Task: estimate the binary-encounter-Bethe (BEB) theory on Hartree-Fock orbitals with an ωB97M-V threshold result for gaseous FeO(OH) (name: hydroxooxoiron) (remark: not checked against measurements; its ionization threshold is unsure; Hartree-Fock's electronic state may differ from DFT's; a ground state's spin is unsure).
Answer: total electron-impact ionization cross section at 12 eV 0.0375 Å², total electron-impact ionization cross section at 15 eV 0.482 Å², total electron-impact ionization cross section at 20 eV 1.56 Å², total electron-impact ionization cross section at 30 eV 3.34 Å², total electron-impact ionization cross section at 50 eV 5.14 Å² and total electron-impact ionization cross section at 70 eV 5.82 Å²

Q: What does rev-vdW-DF2//r2SCAN+rVV10 give for the reaction Hf* + F* + Hhfac(g) → Hf(hfac)* + HF(g) at a top Hf atom (originally bonded to 6 F) on amorphous HfF₄ model (1.39 nm² supercell) (remark: not checked against measurements; one site of one small amorphous model)?
A: The reaction energy of the ligand's uptake is -0.46 eV.

Task: estimate the binary-encounter-Bethe (BEB) theory on Hartree-Fock orbitals with an ωB97M-V threshold result for gaseous Si(nPr)Cl (name: chloro(propyl)silicon) (remark: not checked against measurements).
Answer: peak total electron-impact ionization cross section 14.6 Å² and electron energy at the peak of the ionization cross section 68 eV

Q: What does DFT (r2SCAN) give for an O atom (bonded to 2 In and 1 Ga; 3.45 Å from the defect) at an O vacancy (charge 0; the missing O was bonded to 3 In and 1 Ga; nearest metals In at 2.0 Å, Ga at 2.0 Å, In at 2.2 Å, In at 2.5 Å and Zn at 3.5 Å) in low-density amorphous InGaZnO₄ (4.75 g/cm³) (remark: not checked against measurements; a learned potential made the glass; with the core hole its sign may differ)?
A: The initial-state O 1s binding-energy shift (relative to its element's mean in the defect-free film) is -0.47 eV and the initial-state O 1s binding-energy shift (relative to the same atom without the defect) is -0.15 eV.

Task: estimate the PBE0-D3(BJ) result for gaseous Al(CH3CH(CH2)CH3)2I.
Answer: dipole moment 2.09 D, HOMO energy -7.10 eV, calculated HOMO-LUMO gap 6.19 eV, zero-point energy 638.5 kJ/mol and standard entropy at 298 K 516 J/(mol K)

Task: estimate the DFT (LDA) result for Zn/Si co-doped rocksalt AlN with 8.33% Zn and 8.33% Si on the cation sites (fully relaxed, single Al₄₀Zn₄Si₄N₄₈ SQS) (remark: not checked against measurements).
Answer: lattice constant a 4.021 Å

Task: estimate the rev-vdW-DF2 result for the reaction CH2NCH2* → CH2NCH* + H* on Si-terminated tetragonal WSi2(112).
Answer: C-H distance in the transition state (breaking bond) 1.56 Å, magnitude of the transition state's imaginary frequency (rigid slab) 861 cm-1, net Bader charge on the adsorbate in the transition state -1.86 e and zero-point correction to the forward barrier -0.18 eV

Task: estimate the transition-state theory on optB88-vdW//r2SCAN+rVV10 result for the reaction O-H* + MoCl5 → O-MoCl4* + HCl at a full inhibitor layer of iodoethane (bound by EtI + H* → C2H5* + HI; 4.5 per nm²), less one molecule per cell, on amorphous Al2O3 with 7.2 OH per nm² (1.11 nm² cell, gas at 10 Pa) (remark: not checked against measurements; one patch of a glass that a learned potential made; the slab has a lower form; with estimated vibrations).
Answer: Arrhenius activation energy of the reaction from the adsorbed state (400 °C) 0.66 eV, log10 of the rate constant of the reaction from the adsorbed state in s⁻¹ (400 °C) 6.7, log10 of the reverse rate constant in s⁻¹ (400 °C) 7.4 and log10 of the reaction probability per collision (400 °C) -4.4